Compound  System  Functional  Remark  Cell parameter a (kept at the isolated-layer value) [Å]  per-interface interlayer cohesive energy [meV Å⁻²]  Change in electrostatic potential from the bottom vacuum to the top vacuum [mV]  out-of-plane 2D polarization (positive upward) [pC/m]
4-layer stack of BN in Ab Ba Ab Ba stacking  stacking sequence read from the bottom up, capital letters denote anions  optB86b-vdW  not checked against measurements  2.510  25.18  0.0  0.000